Calculated properties

crystal & case & method & remark & reaction energy of the ligand's uptake [eV] \\
\hline
F-covered monoclinic HfO$_{2}$(-111), 18.3 F atoms/nm² & reaction Hf(NH2)* + F* + NH3(g) → Hf(NH2)2* + HF(g) at a top Hf atom (originally bonded to 6 F; already out on the surface, 6.3 Å from its lattice site), reconstructed surface, 1.31 nm² cell & HSE06-D3(BJ)//r²SCAN+rVV10 & not checked against measurements; the surface has many rebuilt forms, and lower ones may exist; the surface is metastable, as it has a lower form & 0.71 \\